Calculated properties

Ir [Fm-3m], decohesion at a (111) layer of bismuth atoms substituting for iridium, bismuth sheet concentration 3.91/nm², equivalent to 1 in every 4 primitive planar cells, neutral supercell, split at an interlayer distance of 2.22 Å | PBEsol on rescaled r2SCAN geometries (remark: not checked against measurements) | relaxed W_sep (total for the two surfaces) 3.10 J/m2